Computed values

* MoOF4 adsorbed on Mo(110) already carrying 14.3 Zn adatoms per square nanometre, lateral cell area: 1.12 nm²: rev-vdW-DF2 (remark: this method missed its lab check on clean surfaces; it may split as it lands; it binds differently on the clean surface) weakening of adsorption relative to the clean surface (positive if weaker) 2.40 eV